{"compound": "K2Cd2IrO6", "space_group": "#12", "method": "r2SCAN shifted to the HSE06 gap", "calculated blueshift of the absorption onset from the bandgap [eV]": 0.04, "photon energy at which the direct absorption coefficient reaches 10 μm⁻¹ [eV]": 1.90, "ideal solar cell efficiency for a 0.5 μm thick absorber with direct absorption only [%]": 29.2}
{"compound": "Cs2PtBr2F4", "space_group": "#139", "method": "r2SCAN+rVV10 shifted to the HSE06 gap", "calculated blueshift of the absorption onset from the bandgap [eV]": 0.94, "photon energy at which the direct absorption coefficient reaches 10 μm⁻¹ [eV]": 3.65, "direct contribution to the absorption coefficient at 589 nm [per μm]": 0.00, "ideal solar cell efficiency for a 0.5 μm thick absorber with direct absorption only [%]": 1.8}
{"compound": "Ra2CeAg5S6", "space_group": "C2/m", "method": "r2SCAN shifted to the HSE06 gap", "calculated blueshift of the absorption onset from the bandgap [eV]": 0.95, "photon energy at which the direct absorption coefficient reaches 10 μm⁻¹ [eV]": 3.97, "direct contribution to the absorption coefficient at 589 nm [per μm]": 0.00, "ideal solar cell efficiency for a 0.5 μm thick absorber with direct absorption only [%]": 3.1}
{"compound": "Ba5As2OSe", "space_group": "#36", "method": "r2SCAN+rVV10 shifted to the HSE06 gap", "calculated blueshift of the absorption onset from the bandgap [eV]": 0.07, "photon energy at which the direct absorption coefficient reaches 10 μm⁻¹ [eV]": 2.25, "direct contribution to the absorption coefficient at 589 nm [per μm]": 5.7, "ideal solar cell efficiency for a 0.5 μm thick absorber with direct absorption only [%]": 30.3}
{"compound": "Ba2LaGaSe5", "space_group": "#36", "method": "r2SCAN+rVV10 shifted to the HSE06 gap", "calculated blueshift of the absorption onset from the bandgap [eV]": 0.17, "photon energy at which the direct absorption coefficient reaches 10 μm⁻¹ [eV]": 3.62, "direct contribution to the absorption coefficient at 589 nm [per μm]": 2.2, "ideal solar cell efficiency for a 0.5 μm thick absorber with direct absorption only [%]": 22.1}
{"compound": "T′-Sm2CuO4", "space_group": "I4/mmm", "method": "r2SCAN shifted to the HSE06 gap", "remark": "4f levels left out", "calculated blueshift of the absorption onset from the bandgap [eV]": 0.79, "photon energy at which the direct absorption coefficient reaches 10 μm⁻¹ [eV]": 3.26, "direct contribution to the absorption coefficient at 589 nm [per μm]": 0.00, "ideal solar cell efficiency for a 0.5 μm thick absorber with direct absorption only [%]": 2.1}
{"compound": "Cu3Ga3Te4Se2", "space_group": "#5", "method": "r2SCAN+rVV10 shifted to the HSE06 gap", "calculated blueshift of the absorption onset from the bandgap [eV]": 0.06, "photon energy at which the direct absorption coefficient reaches 10 μm⁻¹ [eV]": 2.26, "direct contribution to the absorption coefficient at 589 nm [per μm]": 7.2, "ideal solar cell efficiency for a 0.5 μm thick absorber with direct absorption only [%]": 31.2}
{"compound": "InGeTaS5", "space_group": "P-1", "method": "r2SCAN shifted to the HSE06 gap", "calculated blueshift of the absorption onset from the bandgap [eV]": 0.53, "photon energy at which the direct absorption coefficient reaches 10 μm⁻¹ [eV]": 1.80, "direct contribution to the absorption coefficient at 589 nm [per μm]": 16, "ideal solar cell efficiency for a 0.5 μm thick absorber with direct absorption only [%]": 17.0}
{"compound": "Rb3InP2", "space_group": "#2", "method": "r2SCAN+rVV10 shifted to the HSE06 gap", "calculated blueshift of the absorption onset from the bandgap [eV]": 0.28, "photon energy at which the direct absorption coefficient reaches 10 μm⁻¹ [eV]": 2.41, "direct contribution to the absorption coefficient at 589 nm [per μm]": 7.5, "ideal solar cell efficiency for a 0.5 μm thick absorber with direct absorption only [%]": 27.2}
{"compound": "Cs2CePr2Se6", "space_group": "C2/m", "method": "r2SCAN+rVV10 shifted to the HSE06 gap", "remark": "4f levels left out", "calculated blueshift of the absorption onset from the bandgap [eV]": 0.14, "photon energy at which the direct absorption coefficient reaches 10 μm⁻¹ [eV]": 2.57, "direct contribution to the absorption coefficient at 589 nm [per μm]": 0.00, "ideal solar cell efficiency for a 0.5 μm thick absorber with direct absorption only [%]": 16.4}
{"compound": "iridarsenite (IrAs2)", "space_group": "P21/c", "method": "r2SCAN shifted to the HSE06 gap", "calculated blueshift of the absorption onset from the bandgap [eV]": 0.35, "photon energy at which the direct absorption coefficient reaches 10 μm⁻¹ [eV]": 1.86, "direct contribution to the absorption coefficient at 589 nm [per μm]": 24, "ideal solar cell efficiency for a 0.5 μm thick absorber with direct absorption only [%]": 22.2}
{"compound": "AgAuO2", "space_group": "Pmna", "method": "r2SCAN shifted to the HSE06 gap", "calculated blueshift of the absorption onset from the bandgap [eV]": 0.69, "photon energy at which the direct absorption coefficient reaches 10 μm⁻¹ [eV]": 2.39, "direct contribution to the absorption coefficient at 589 nm [per μm]": 0.032, "ideal solar cell efficiency for a 0.5 μm thick absorber with direct absorption only [%]": 12.0}
{"compound": "Tl2Rh2SnS6", "space_group": "#162", "method": "r2SCAN shifted to the HSE06 gap", "calculated blueshift of the absorption onset from the bandgap [eV]": 0.94, "photon energy at which the direct absorption coefficient reaches 10 μm⁻¹ [eV]": 2.34, "direct contribution to the absorption coefficient at 589 nm [per μm]": 3.2, "ideal solar cell efficiency for a 0.5 μm thick absorber with direct absorption only [%]": 14.4}
{"compound": "Na3Cr3TiSe8", "space_group": "#166", "method": "r2SCAN shifted to the HSE06 gap", "calculated blueshift of the absorption onset from the bandgap [eV]": 0.13, "photon energy at which the direct absorption coefficient reaches 10 μm⁻¹ [eV]": 1.32, "direct contribution to the absorption coefficient at 589 nm [per μm]": 8.7, "ideal solar cell efficiency for a 0.5 μm thick absorber with direct absorption only [%]": 28.3}
{"compound": "AgCrF5", "space_group": "C2/m", "method": "r2SCAN+U shifted to the HSE06 gap", "calculated blueshift of the absorption onset from the bandgap [eV]": 0.21, "photon energy at which the direct absorption coefficient reaches 10 μm⁻¹ [eV]": 2.43, "direct contribution to the absorption coefficient at 589 nm [per μm]": 0.00, "ideal solar cell efficiency for a 0.5 μm thick absorber with direct absorption only [%]": 16.3}
{"compound": "BaLaAgTe3", "space_group": "#11", "method": "r2SCAN+rVV10 shifted to the HSE06 gap", "calculated blueshift of the absorption onset from the bandgap [eV]": 0.81, "photon energy at which the direct absorption coefficient reaches 10 μm⁻¹ [eV]": 2.74, "direct contribution to the absorption coefficient at 589 nm [per μm]": 0.88, "ideal solar cell efficiency for a 0.5 μm thick absorber with direct absorption only [%]": 14.2}
{"compound": "FeV5(PO4)6", "space_group": "#1", "method": "r2SCAN+U shifted to the HSE06 gap", "calculated blueshift of the absorption onset from the bandgap [eV]": 0.03, "photon energy at which the direct absorption coefficient reaches 10 μm⁻¹ [eV]": 2.03, "ideal solar cell efficiency for a 0.5 μm thick absorber with direct absorption only [%]": 11.5}
{"compound": "Li4PmTm3Se8", "space_group": "#166", "method": "r2SCAN shifted to the HSE06 gap", "remark": "4f levels left out", "calculated blueshift of the absorption onset from the bandgap [eV]": 1.05, "photon energy at which the direct absorption coefficient reaches 10 μm⁻¹ [eV]": 3.54, "direct contribution to the absorption coefficient at 589 nm [per μm]": 0.00, "ideal solar cell efficiency for a 0.5 μm thick absorber with direct absorption only [%]": 3.2}
{"compound": "Ba3Fe2RhO9", "space_group": "P63mc", "method": "r2SCAN+U shifted to the HSE06 gap", "calculated blueshift of the absorption onset from the bandgap [eV]": 0.14, "photon energy at which the direct absorption coefficient reaches 10 μm⁻¹ [eV]": 1.40, "direct contribution to the absorption coefficient at 589 nm [per μm]": 39, "ideal solar cell efficiency for a 0.5 μm thick absorber with direct absorption only [%]": 28.1}
{"compound": "Sr3IO6", "space_group": "#148", "method": "r2SCAN shifted to the HSE06 gap", "calculated blueshift of the absorption onset from the bandgap [eV]": 0.52, "photon energy at which the direct absorption coefficient reaches 10 μm⁻¹ [eV]": 3.65, "direct contribution to the absorption coefficient at 589 nm [per μm]": 0.00, "ideal solar cell efficiency for a 0.5 μm thick absorber with direct absorption only [%]": 4.8}
{"compound": "La3TcO6(BO3)", "space_group": "#173", "method": "r2SCAN shifted to the HSE06 gap", "calculated blueshift of the absorption onset from the bandgap [eV]": 0.07, "photon energy at which the direct absorption coefficient reaches 10 μm⁻¹ [eV]": 4.30, "direct contribution to the absorption coefficient at 589 nm [per μm]": 0.00, "ideal solar cell efficiency for a 0.5 μm thick absorber with direct absorption only [%]": 7.1}
{"compound": "In6Sn8S19", "space_group": "P1", "method": "r2SCAN shifted to the HSE06 gap", "calculated blueshift of the absorption onset from the bandgap [eV]": 0.42, "photon energy at which the direct absorption coefficient reaches 10 μm⁻¹ [eV]": 2.26, "direct contribution to the absorption coefficient at 589 nm [per μm]": 5.8, "ideal solar cell efficiency for a 0.5 μm thick absorber with direct absorption only [%]": 22.7}
{"compound": "Gd4ReBr4", "space_group": "#130", "method": "r2SCAN+rVV10 shifted to the HSE06 gap", "calculated blueshift of the absorption onset from the bandgap [eV]": 0.02, "photon energy at which the direct absorption coefficient reaches 10 μm⁻¹ [eV]": 0.56, "direct contribution to the absorption coefficient at 589 nm [per μm]": 15, "ideal solar cell efficiency for a 0.5 μm thick absorber with direct absorption only [%]": 12.8}
{"compound": "Sr3CaV4O12", "space_group": "Cm", "method": "r2SCAN+U shifted to the HSE06 gap", "calculated blueshift of the absorption onset from the bandgap [eV]": 0.21, "photon energy at which the direct absorption coefficient reaches 10 μm⁻¹ [eV]": 2.22, "direct contribution to the absorption coefficient at 589 nm [per μm]": 0.29, "ideal solar cell efficiency for a 0.5 μm thick absorber with direct absorption only [%]": 18.0}